First-principles data

InGaZnO4 in the amorphous state, O atom (bonded to 4 In at 2.11 to 2.35 Å), defect-free, quenched sample 8 by r²SCAN with semicore states (remark: such values missed their lab check; a learned potential made the glass) → quadrupole coupling C_Q of ¹⁷O 2.69 MHz